Simulation summary

Sc2TiBiO6 in R3 was studied in GGA-PBEsol, where its highest spin moment of any atom equals 0.681 Bohr magnetons.
Ca4FeTaO8 in Cmmm, no. 65 was studied in PBE+U, where its highest spin moment of any atom equals 4.115 Bohr magnetons.